We ran r2SCAN on r2SCAN+rVV10 geometries on a C atom (in C9H21O3Ti; bonded to 3 H and C; one of 6 alike) of the adsorbed product of the step O-H* + Ti(OiPr)4 → O-Ti(OiPr)3* + iPrOH on hydroxylated monoclinic ZrO2(001), with 7.5 bridging OH per nm² (coverage 0.93 per nm²) (remark: the product may have lower forms) and found that its Bader charge of C (ground state) is -0.08 e, its Bader charge of C (with the core hole, counting its charge) is -1.12 e, its adsorbate's gain of Bader electrons with the core hole (which overstates the charge transfer) is 0.14 and its range of the initial-state C 1s shifts over the like atoms (highest less lowest) is 0.44 eV.
When gallium incorporated on the aluminum sublattice (Ga_Al) in V2AlC (P63/mmc) is calculated with optB86b-vdW on r2SCAN geometries (remark: not checked against measurements), the solution energy (against bulk Ga and bulk Al) is 0.00 eV.
When Pca2₁ HfO2 with Sc on 6.25% and Mo on 3.12% of the cation sites (fully relaxed, one Hf29Sc2MoO64 SQS, uniform switching through the tetragonal P4_2/nmc structure) is calculated with HSE06 on r2SCAN+rVV10 geometries (remark: not checked against measurements), the switching barrier is 58.6 meV per formula unit.
We ran HSE06 on osmium incorporated on the aluminum sublattice (OsAl) in alpha-Al2O3 (charge +1, spin 1, about C1 symmetry, nucleus: O with 3 Al at 1.88 to 2.07 Å and 1 Os at 2.00 Å, 2.0 Å from the atom with the most spin) (remark: not fully relaxed) and found that its net p spin on the atom (in its PAW sphere) is 0.027 electrons.